| Compound | Symmetry | Theory | Resistivity times mean free path along worst axis [×10⁻¹⁶ Ω m²] |
|---|---|---|---|
| V₂RuN | #194 | r2SCAN meta-GGA | 10.7 |